Simulation summary

With r2SCAN meta-GGA, we obtain for wurtzite MgO a highest zone-center phonon frequency of the computed cell of 584.5 1/cm.

Calculations on CuAuAg$_4$ in C2/m with EAM (force field) yield a highest zone-center phonon frequency of the computed cell of 185.9 1/cm.